First-principles data

Formula & Space group & System & Theory & Remark & Result \\
\hline
CO adsorbed on the Ru(0001) surface precovered with 4.9 × 10^14 I atoms/cm² & - & in-plane cell area 1.02 nm² & rev-vdW-DF2 & - & total net Bader charge summed over the adsorbate atoms -0.29 e; change in surface work function after adsorption 0.19 eV; largest harmonic frequency of the adsorbed species 1907 cm⁻¹ \\
amorphous Ga-Zn-O with Ga:Zn = 1:2 & - & Ga atom (bonded to 5 O; to 4 O without the defect; 3.68 Å from the defect) at interstitial H (charge -1; as H on metal; nearest metals Ga at 1.6 Å, Zn at 1.8 Å, Zn at 2.8 Å, Ga at 2.9 Å and Ga at 2.9 Å) & HSE06 on r2SCAN geometries & such values missed their lab check; a learned potential made the glass; usually not the lowest form at this charge & ⁷¹Ga C_Q 16.0 MHz \\
the reaction 3 Ir(CH2CHCH2)3(g) + 5 SiH3CH3(g) → Ir3Si5(s) + 9 CH3CHCH2(g) + 5/2 C2H4(g) + 11/2 H2(g) & - & - & rev-vdW-DF2 & this method missed its lab check, putting depositions too far uphill & ΔE$_{elec}$ of reaction -7.93 eV; ΔG at 200 °C with each gas at 1 bar -14.36 eV; ΔG at 300 °C with each gas at 1 bar -15.67 eV; ΔG at 400 °C with each gas at 1 bar -16.97 eV \\
4H-silicon carbide & - & substitutional Mn on the Si site, hexagonal Si site, spin moment 2 μB in charge state +1 and 3 μB in charge state 0 & r2SCAN & this method missed its lab check & E(0/+) - E$_{VBM}$ 0.99 eV; E$_{CBM}$ - E(0/+) 1.62 eV \\
clean W(100) surface & - & one impact of a neutral 15 eV He atom, incident along the normal, on a line that passes 1.65 Å from W at the top and 1.80 Å from W at the top, slab at 0 K & r2SCAN molecular dynamics & not checked against measurements; one trajectory, not a mean & final kinetic energy of the scattered He atom 13.26 eV; final-to-initial energy ratio of scattered He 88.4 %; outgoing angle of the reflected helium atom with respect to the surface normal 15 degrees; angular deflection of the scattered helium from its initial direction 165 degrees \\
a free-standing (-101) film of 8 cation layers cut from monoclinic (P21/c) ZrO2 & - & at -3% biaxial strain, bare & r2SCAN+rVV10 & not checked against measurements; the k-mesh can miss a band edge & mean electron affinity χ of the two faces, referenced to the bulk conduction band minimum 2.59 eV \\
dissociative electron attachment to gas-phase CrO$_{2}$Cl(NH$_{2}$) yielding O⁻ and CrOCl(NH$_{2}$) & - & - & ωB97M-V//ωB97X-D3(BJ) & not checked against measurements; unsure, as CCSD(T) disagrees; the double hybrid and the other functionals disagree & 0 K thermochemical limit for the reaction 2.44 eV \\
Ba3 Pb5 & Cmcm & r²SCAN geometry, b < a < c setting & r2SCAN + Boltzmann transport with a constant mean free path & this method missed its lab check; the bands' parts of the mean Hall coefficient nearly cancel, so unequal scattering could change even its sign & normal Hall coefficient at 295 K (low field along a, negative for n-type conduction) 2.43 ×10⁻¹⁰ m³/C; ordinary R$_{H}$ (B ∥ b, B → 0, 295 K) 7.51 ×10⁻¹⁰ m³/C; low-field ordinary R$_{H}$ (295 K, H ∥ c) -4.33 ×10⁻¹⁰ m³/C; direction-averaged ordinary low-field Hall coefficient R$_{H}$ at 295 K (negative for electrons) 1.87 ×10⁻¹⁰ m³/C \\
fcc-Rh(111)/CsCl-structured IrAl(110) heterointerface & - & bottom layer first, 10 lower to 5 upper surface cells, strain at most 2.7%, close-packed rows parallel & r2SCAN & this method missed its lab check; an idealized interface; it has moments that may be an artifact & W$_{ad}$ (IrAl on Rh) 3.99 J m⁻² \\
a-Al$_{2}$O$_{3}$ with a surface OH coverage of 7.2 per nm² & - & reaction [C5H7O2]* + Mo(CO)6 → [C5H7O2]Mo(CO)5* + CO at a full inhibitor layer of acetylacetone (enol) (bound by Hacac + OH* → C5H7O2* + H2O; 3.6 per nm²), less one molecule per cell,, 1.11 nm² slab cell, gas phase at 10 Pa & transition-state theory on r2SCAN+rVV10 & not checked against measurements; one patch of a glass that a learned potential made; the slab has a lower form; with estimated vibrations & log10(net TOF / s⁻¹) at 150 °C, without competing reactions -9.4; log10(net TOF / s⁻¹) at 250 °C, without competing reactions -7.5; log10(net TOF / s⁻¹) at 350 °C, without competing reactions -6.1 \\
a-InGaZnO$_{4}$ & - & O atom (bonded to 2 Ga and 2 Zn; 3.41 Å from the defect) at an O vacancy holding two H (charge 0; as two H on metals; the missing O was bonded to 2 Ga and 1 Zn; nearest metals Ga at 1.9 Å, Zn at 2.1 Å, Ga at 2.5 Å, Ga at 3.1 Å and Zn at 3.4 Å) & HSE06 on r2SCAN geometries & such values missed their lab check; a learned potential made the glass & C_Q(¹⁷O) 3.27 MHz \\
bare silicon (001) surface with a 2×1 reconstruction & - & band of the symmetric Si-Cl stretch of Cl bonded to Si (mixed with the motion of the slab's own bonds; Si-Si stretch of Si bonded to three Cl and Si; one mode per cell) at the reacting site after the step SiHCl3(g) → SiCl3* + H* (at the two atoms of one dimer (bare Si and bare Si)), in-plane cell area of 2.4 nm² & PBEsol & not checked against measurements; the product may have lower forms; less sure, as it couples to atoms that were held & infrared intensity per cell for polarization perpendicular to the surface 3.9 km/mol \\
amorphous In-Zn-O with In:Zn = 1:5 & - & O atom (bonded to 4 Zn; 3.14 Å from the defect) at an O vacancy (charge 0; the missing O was bonded to 1 In and 4 Zn; nearest metals Zn at 1.7 Å, Zn at 1.7 Å, In at 2.3 Å, Zn at 2.3 Å and Zn at 2.4 Å) & r2SCAN & not checked against measurements; a learned potential made the glass; it may ionize in a larger cell; with the core hole its sign may differ & initial-state O 1s core-level shift (CLS) from the mean O binding energy in the defect-free film -0.22 eV; initial-state O 1s core-level binding energy shift relative to the same atom in the defect-free structure -0.07 eV \\
metathesis reaction TiBr$_{4}$ + Al(C$_{2}$H$_{5}$)$_{3}$ → Ti(C$_{2}$H$_{5}$)Br$_{3}$ + Al(C$_{2}$H$_{5}$)$_{2}$Br in the gas phase & - & - & r2SCAN-D4//ωB97X-D3(BJ) & not checked against measurements & enthalpy of the singlet transition state for step 2 of 2 relative to the separated reactants at 298 K -7.1 kJ mol⁻¹ \\
conversion of Zn(OH)(OIn(OH)$_{2}$(H$_{2}$O))(H$_{2}$O)$_{2}$ into Zn(OH)(OOH)(H$_{2}$O)$_{2}$ and In(OH)$_{3}$(H$_{2}$O) by reaction with H$_{2}$O$_{2}$ in water & - & un-ionized molecules at 1 M in pure water, without explicit solvation & PBE0-D3(BJ)/SMD//B3LYP-D4 & checked against only a few measurements & reaction free energy at 25 °C 68.3 kJ mol⁻¹ \\
CH$_{3}$CHC(O)CHCHCCH* + O* → CH$_{2}$CHC(O)CHCHCCH* + OH* on Mo(110) & - & - & harmonic transition-state theory on rev-vdW-DF2 & this method missed its lab check on barriers & log10(k$_{f}$/s⁻¹) at 200 °C, per site at unit coverages -1.0; log10(k$_{f}$/s⁻¹) at 300 °C, per site at unit coverages 1.4; log10(k$_{f}$/s⁻¹) at 400 °C, per site at unit coverages 3.0; 300 °C reverse rate constant per site at unit coverages, log10(k/s⁻¹) 6.1 \\